DFT results

r2SCAN run on MgCd2Zn3O6 in P31m finished: formation energy = -1.7 eV/atom
TM run on Sc2Ga3AlN6(010) slab in Cmmm, 19.2 Å thick layer finished: computed band gap = 0.6 eV